Calculated properties

gaseous Sb(NHMe)3⁻, doublet, anion of: tris(methylamido)antimony
functional: ωB97X-D3(BJ)
remark: the ion is at best metastable
stockholder (Hirshfeld) charge on Sb: 0.09 e
least positive Hirshfeld charge on one methylamido ligand: -0.40 e
most positive Hirshfeld charge on one methylamido ligand: -0.31 e
Sb Hirshfeld spin population: 0.61
lowest Hirshfeld spin population on one methylamido ligand: 0.07
highest Hirshfeld spin population on one methylamido ligand: 0.16

amorphous mixed oxide of indium, gallium and zinc in the atomic proportions 1:2:1, In atom (bonded to 5 O; 2.97 Å from the defect) at interstitial H (charge +1; as a hydroxyl; nearest metals Ga at 2.5 Å, In at 2.7 Å, In at 3.0 Å, Zn at 3.0 Å and Ga at 3.1 Å)
functional: r2SCAN
remark: such values missed their lab check, which had only other elements; a learned potential made the glass
¹¹⁵In quadrupole coupling C_Q (eQV_zz/h): -291 MHz
asymmetry parameter of the nuclear quadrupole interaction: 0.88

near-interface O vacancy in HfO2/Si(001), 2.7 Å into the amorphous HfO2 from interface 1, the upper (001) face of Si against HfO2, total charge 0, reaction: the O vacancy + H2 → 2 H on its cations
functional: RPBE
remark: one path at one site in one model; the start was held apart, and is no minimum; the H2 is bound to the site; not checked against measurements
reaction energy, ΔE: -1.94 eV

HfO2 (Pca21), Y substituting for Hf adjacent to Ti substituting for Hf (YHf–TiHf), charge 0, spin 1/2, about C1 symmetry, nucleus: O with 1 Ti at 1.88 Å, 1 Hf at 2.22 Å and 1 Y at 2.55 Å, 2.25 Å from the atom with the most spin
functional: r²SCAN on HSE06 geometries
remark: a lower, rearranged state exists; the electron may be partly the host's own
¹⁷O quadrupolar coupling constant C_Q: -5.25 MHz
integrated spin magnetization in the atom's Voronoi volume: 0.370 electrons

elementary step SiH3Cl* → SiH2Cl* + H* on NiSi(111) (Ni/Si termination, Cl precoverage 6.9 nm⁻²), lateral cell area: 1.16 nm²
functional: r²SCAN+rVV10//rev-vdW-DF2
remark: the same calculation in rev-vdW-DF2 missed its lab check on clean surfaces' barriers; any barrier to entering the layer is left out
apparent activation energy relative to the gas-phase reactant: 0.19 eV

gas-phase conversion of InF3 to In(SiCl3)F2 via silylation by Si2Cl6 with release of SiCl3F
functional: PW6B95-D3(BJ)//ωB97X-D3(BJ)
remark: not checked against measurements
ΔH‡(298 K) relative to separated reactants on the singlet surface: 7.2 kJ mol⁻¹

zincblende GaP (F-43m), Y substituting for Ga (YGa), neutral charge state
functional: r²SCAN + T-matrix
remark: not checked against measurements
first (lowest) phonon-scattering resonance frequency, from phase shifts, whether sharp or broad: 1.9 THz

gallium zinc oxide (amorphous, 5 Ga per 1 Zn), O atom (bonded to 1 Ga and 2 Zn; to 2 Ga and 2 Zn without the defect; 2.48 Å from the defect) at an O vacancy holding one H (charge +1; as H on metal; the missing O was bonded to 2 Ga and 1 Zn; nearest metals Ga at 1.8 Å, Ga at 2.2 Å, Zn at 2.4 Å, Ga at 2.9 Å and Ga at 3.1 Å)
functional: LAK on r²SCAN geometries
remark: such values missed their lab check; a learned potential made the glass
¹⁷O NMR quadrupolar coupling parameter C_Q: 3.47 MHz

am-Ga2O3, Ga atom (bonded to 4 O at 1.82 to 1.88 Å) (the lower in coupling of 2 such), non-defective cell, melt-quench realization 6
functional: HSE06 on r²SCAN geometries
remark: such values missed their lab check; a learned potential made the glass; the sign means little, as η is near 1
gallium-71 quadrupolar coupling C_Q: -12.0 MHz

monolayer of MoS2, then modified (S replaced by 2 O: 11.5 per nm²), recoil ejection of MoO4 from the surface, kick along the outward normal to the group MoO4 as a whole with ligands that it shared with its neighbours, which has 2 Mo-O and 3 O-Mo bonds to the surface and whose Mo lies 1.85 Å below the highest atom, 1.40 nm² cell at 0 K, one trajectory after a recoil of 24.06 eV, the departing fragment being the kicked atoms with any ligands that hung on them, less any that have broken away
functional: r²SCAN molecular dynamics
maximum restoring force on the departing fragment: 7.08 eV/Å
rise of the departing fragment at the greatest force: 0.78 angstrom

gaseous C2HF5, name: pentafluoroethane
functional: binary-encounter-Bethe (BEB) theory on G0W0 levels//ωB97X-D3(BJ)
remark: not checked against measurements
total ionisation cross section σ_ion for 200 eV electrons: 8.37 Å²
total ionisation cross section σ_ion for 500 eV electrons: 5.61 Å²
total ionisation cross section σ_ion for 1000 eV electrons: 3.59 Å²

a shorted capacitor of polar (Pca21) Hf0.5Zr0.5O2 (001) between N-ended TiN(111) electrodes, 8 cation planes thick, ordered alloy, rock-salt TiN strained to fit the film, abrupt single-domain model, polarization counted from cubic fluorite, with 1/2 O added and 1/2 H added for each outermost cation at its top interface, polarized toward the top interface
functional: PBEsol on r²SCAN+rVV10 geometries
remark: not checked against measurements; an electrode reconstructed; an electrode reconstructed in the reference capacitor; includes any change in the interface's reconstruction
ΔE_OH relative to the stoichiometric interface, O2 and H2 references at 0 K, uncorrected: -2.90 eV per OH added